Computed values

* C7H10N6O8 (C2/c): r2SCAN+rVV10 CBM effective mass 5.30 m0